{"compound": "[Au(C₃H₄N₂)₂(H₂O)₂]³⁺ in aqueous solution", "system": "square planar, singlet, ligand bound by 2 ring N, protonated at ring N ×2; ligand, in any protonation state: pyrazole", "method": "ωB97M-V/SMD//B3LYP-D4 with no outer waters", "net atomic charge of gold from intrinsic atomic orbitals [e]": 1.51, "mean intrinsic atomic orbital charge per pyrazole ligand [e]": 0.47, "mean net charge per inner-sphere water molecule in the intrinsic atomic orbital basis [e]": 0.28, "IAO charge on the most positive H [e]": 0.476}
{"compound": "rutile SnO2", "space_group": "P42/mnm", "system": "Cd on Sn's site, charge 0, spin 1, about D2h symmetry, nucleus: Sn with 6 O at 2.06 Å, 3.72 Å from the atom with the most spin, mean of 4 alike", "method": "PBEsol on HSE06 geometries", "site spin magnetisation (Voronoi-cell integration) [electrons]": 0.000}
{"compound": "first transition state in the aqueous cleavage of the Si-N bond of Si(NH2)2-NH in the ring Si(NH2)2NH(SiH2NH)3 (a cluster model of silicon nitride) by HF2⁻", "system": "3 further explicit waters, etchant at 1 mol/L, associative path; at this point: Si-F forms", "method": "B3LYP-D4/C-PCM", "Si–N distance to the leaving group [Å]": 1.712, "unsigned wavenumber of the imaginary mode [cm^-1]": 142, "forming Si–F bond distance [Å]": 2.414, "angle between the forming bond and the leaving-group bond [degrees]": 79}
{"compound": "hydroxylated anatase TiO2(001), with 4.7 terminal OH per nm²", "system": "surface O atom (bonded to 2 Ti, and to Ti of the adsorbate; 1.1 Å below the adsorbate-free surface's top heavy atom) beside the adsorbed product of the step O-TiBr3* + H2O → O-TiBr2(OH)* + HBr (earlier: TiBr4 binds at O-H and loses Br as HBr), coverage 0.78 per nm²", "method": "r²SCAN+rVV10", "remark": "the real surface's full reconstruction is left out; the product may have lower forms", "distance from O to its nearest bonded Ti neighbour [Å]": 1.86, "largest bonded O–Ti distance [Å]": 2.09, "oxygen–titanium bond distance to the adsorbate [Å]": 1.97}